Simulation summary

a-InGaZnO4 cooled at a rate of 3 × 10¹² K/s, O atom (bonded to 2 Ga and 1 Zn at 1.81 to 1.93 Å), defect-free, quenched sample 3 / HSE06 on r2SCAN geometries (remark: such values missed their lab check; a learned potential made the glass) / quadrupole coupling C_Q of ¹⁷O: 5.46 MHz